Simulation summary

## Na3Ca3InP4 in P63mc, (10-10) surface, ending in Ca over 2 Na
DFT-r2SCAN results
displacement of surface calcium atoms away from the middle of the slab: -0.25 Å

## Pb7SnTe8 (311) surface in Fm-3m, 2 Pb (out of Pb3Sn) termination above half a layer of Te, half a layer of Pb and 4 Te, from the bulk band edges
DFT-HSE06 results
valence band maximum below the vacuum level: 4.06 eV

## WxRh1−xO2 (x = 0.25) in P4_2/mnm, statistically disordered mixed crystal
r2SCAN+U results
ΔHf: -1.38 eV per atom

## tetragonal YNbO4 in I41/a, interstitial O
r2SCAN with HSE06 band edges results
ε(1+/2+) − Ev: 0.82 eV
Ec − ε(1+/2+): 4.63 eV
ε(0/1+) − Ev: 0.95 eV
Ec − ε(0/1+): 4.51 eV
ε(2−/0) − Ev: 2.55 eV
Ec − ε(2−/0): 2.91 eV